Calculated properties

[GGA-PBEsol] Ti2ZnSn (Pmmm, #47): lowest optical-branch frequency at the BZ center (negative for an imaginary mode) = 115.2 cm⁻¹